{"compound": "ordered WSe0.25Te1.75", "space_group": "No. 8", "method": "rVV10", "volume [Å³ per atom]": 26.0}